Simulation summary

r²SCAN run on CaCu5-type YCu₅ finished: ΔHf = -0.19 eV per atom
r²SCAN run on Fe0.25Mn0.75Pt in P4/mmm, random alloy (remark: One of its two starts of the spins gave no result, and may have been far lower, so its energies are only upper limits) finished: ΔHf = -0.56 eV per atom
r²SCAN+rVV10 run on In₀.₁₁₁Al₀.₈₈₉As in F-43m, substitutionally disordered alloy finished: ΔHf = -0.58 eV per atom
r²SCAN+rVV10 run on Sb₂S₀.₇₅Se₂.₂₅ in Pnma, substitutionally disordered alloy finished: ΔHf = -0.29 eV per atom
r²SCAN run on TaVO5 in P4/n finished: ΔHf = -2.81 eV per atom
r²SCAN+rVV10 run on Cu₂PtCl₆ in R-3 finished: ΔHf = -0.71 eV per atom
r²SCAN run on Ca₀.₇₅Ba₀.₂₅F₂ in Pnma, substitutionally disordered alloy finished: ΔHf = -4.17 eV per atom
r²SCAN run on VS in Cmcm finished: ΔHf = -1.32 eV per atom [experiment: VS (phase not stated): formation enthalpy -188 kJ/mol (298 K)]
r²SCAN run on YF₃ (yttrium fluoride) in P-3c1 finished: ΔHf = -4.46 eV per atom [experiment: YF3 (Pnma): formation enthalpy -1718.8 kJ/mol, or -4.4535 eV/atom (298 K)]
r²SCAN run on AgAl₀.₈₇₅Ga₀.₁₂₅Se₂ in I-42d, substitutionally disordered alloy finished: ΔHf = -0.71 eV per atom
r²SCAN+rVV10 run on RaCl₄ in C2/m finished: ΔHf = -1.83 eV per atom
r²SCAN+rVV10 run on Cu₂HgSnTe₂.₅S₁.₅ in I-42m, substitutionally disordered alloy finished: ΔHf = -0.22 eV per atom